Calculated properties

Within PET-MAD-S 1.6 (machine-learned potential), TiNb4C2N3 (R-3m) is found to have a bulk modulus of 258 GPa.
La2GeBr2 (R-3m) (on the lattice of La2GeI2) was studied in MACE-MPA-0+D3(BJ) (machine-learned potential), where its bulk modulus equals 11 GPa.
Experiment gives Al (fcc, Fm-3m) a bulk modulus of 72 GPa (isothermal). hcp Al (P63/mmc) was studied in PBEsol, where its bulk modulus equals 79 GPa.
ZrPtGe (F-43m) was studied in r2SCAN, where its bulk modulus equals 158 GPa.
SiGe (Imm2) was studied in PBE, where its bulk modulus equals 75 GPa.
Ti2Nb2VN5 (I4mm) was studied in PET-OMat-S (machine-learned potential), where its bulk modulus equals 272 GPa.
Within MACE-MPA-0 (machine-learned potential), La3AlO6 (Cm) is found to have a bulk modulus of 97 GPa.
Li2AuAgZn2 (P-6m2) was studied in SevenNet-l3i5 (machine-learned potential), where its bulk modulus equals 65 GPa.